Calculated properties

ZnS in P3m1 (-0.5% biaxial strain in the (10-10) plane) was studied in DFT (LDA), where its energy relative to the unstrained cell equals 0.440 meV/atom and its mean in-plane stress, positive in tension equals -0.752 GPa. rhombohedral CaNiF₆ in #148 (+3% uniaxial deformation along [11̄00]) was studied in PET-MAD-S 1.6+D3(BJ) (machine-learned potential), where its energy relative to the unstrained cell equals 0.785 meV/atom and its uniaxial stress, positive in tension equals 0.676 GPa. orthorhombic Cd₄HgS₄Te in #44 (-2% (001) biaxial strain) was studied in Stillinger-Weber (force field), where its energy relative to the unstrained cell equals 6.488 meV/atom and its mean in-plane stress, positive in tension equals -2.017 GPa. rhombohedral Ga₂Al₂P₃Sb in #160 ([0001]–[11̄00] shear strain: +4.5%) was studied in DFT-r2SCAN, where its energy relative to the unstrained cell equals 5.874 meV/atom and its shear stress equals 1.886 GPa. CsYSnCl6 in P312 (-2.25% biaxial strain in the (0001) plane) was studied in DFT-PBEsol, where its energy relative to the unstrained cell equals 3.098 meV/atom and its mean in-plane stress, positive in tension equals -0.593 GPa. Within GFN1-xTB (tight binding), γ-Si3N4 in Fd-3m (+2.4% uniaxial strain along [001]) is found to have an energy relative to the unstrained cell of 6.324 meV/atom and a uniaxial stress, positive in tension of 9.324 GPa. trigonal trisilver phosphate (Ag₃PO₄) in #164 (+1% uniaxial deformation along [112̄0]) was studied in PET-OMAD-S (machine-learned potential), where its energy relative to the unstrained cell equals 0.269 meV/atom and its uniaxial stress, positive in tension equals 0.619 GPa. m-zirconium(IV) oxide (-3.6% uniaxial deformation along [010]) was studied in DFT-PBEsol, where its energy relative to the unstrained cell equals 10.25 meV/atom and its uniaxial stress, positive in tension equals -7.603 GPa.